{"formula": "monoclinic hafnium(IV) oxide", "sg": "P21/c, monoclinic", "case": "vacancy-indium pair (VO–InHf), O site in a shell of 3 Hf, mean radius 2.08 Å, charge states -1 and -2 with net moments of 0 μB and 1 μB respectively", "xc": "DD-r2SCAN + one-dimensional multiphonon theory with HSE06 coupling", "remark": "such values missed their lab check badly, and real capture can be far faster", "direct nonradiative multiphonon electron capture cross section at T = 300 K, initial charge state -1 [cm²]": 6.4e-17}
{"formula": "zinc blende SiGe", "sg": "F-43m, cubic", "case": "iron interstitial (Fe_i), ordered compound, not a random alloy, M_tot(q = +1) = 3 μB, M_tot(q = 0) = 2 μB", "xc": "DD-r2SCAN + one-dimensional multiphonon theory with HSE06 coupling", "remark": "from an extrapolated curve; other routes probably dominate; such values missed their lab check badly, and real capture can be far faster", "direct nonradiative multiphonon electron capture cross section at T = 300 K, initial charge state +1 [cm²]": 6.5e-22}
{"formula": "α-Al2O3", "sg": "R-3c", "case": "Ru on Al's site, net spin 0 μB at charge -1 and 1 μB at charge -2", "xc": "r2SCAN + one-dimensional multiphonon theory with HSE06 coupling", "remark": "one charge is never the lowest (negative U); from an extrapolated curve; such values missed their lab check badly, and real capture can be far faster", "direct nonradiative multiphonon electron capture cross section at T = 300 K, initial charge state -1 [cm²]": 4.6e-24}
{"formula": "elemental silicon", "case": "tin-platinum pair (SnSi–PtSi), total magnetic moment 0 μB for q = +2 and 1 μB for q = +1", "xc": "HISS + one-dimensional multiphonon theory with HSE06 coupling", "remark": "the carrier changes its orbital on the way; such values missed their lab check badly, and real capture can be far faster", "σp(T = 300 K) for direct multiphonon capture of a hole at a defect of charge +1 [cm²]": 3.5e-16}